r2SCAN meta-GGA run on KLiYF5 (P21/c) finished: mean phonon frequency (K) = 142 cm-1, mean phonon frequency (Li) = 410 cm-1, mean phonon frequency (Y) = 203 cm-1, mean phonon frequency (F) = 269 cm-1
r2SCAN meta-GGA run on spinel NiCo2S4 finished: mean phonon frequency (Ni) = 206 cm-1, mean phonon frequency (Co) = 222 cm-1, mean phonon frequency (S) = 301 cm-1